First-principles data

| crystal | space group | case | theory | remark | computed energy band gap [eV] |
|---|---|---|---|---|---|
| AgBiSr(110) slab | F4̄3m, No. 216 | 5.0 Å thick film | r2SCAN+D3(BJ) | - | 0.6 |
| Eu₂O₂S | P3̄m1, No. 164 | - | HSE | doubtful | 1.9 |
| FeNb₈ | Fmmm, No. 69 | - | HSEsol | - | 0.0 |
| MgZn2S2Se | Imm2 | (100) surface, 3.9 Å film | rev-vdW-DF2 | - | 2.7 |